[r2SCAN+rVV10] shorted capacitor of monoclinic (P21/c) Hf0.5Zr0.5O2 (001) between Si-ended CoSi2(001) electrodes, 8 cation planes thick, ordered alloy, clamped to the polar phase's lattice, twofold axis a along the polar phase's long axis, fluorite-type CoSi2 strained to fit the film, abrupt single-domain model, at the narrower of its two interfaces (remark: not checked against measurements; the electrode is strained by up to 5.1%): interface distance d from the film's terminal cations to the electrode's first atomic layer = 2.59 Å, buckling of the interfacial electrode plane = 0.17 Å, Bader charge summed over the near half of the electrode, per interface area = 2.66 e/nm², average Bader charge of the film's outermost O atoms = -1.49 e, maximum protrusion of film oxygen beyond the film's outermost cations = 0.99 Å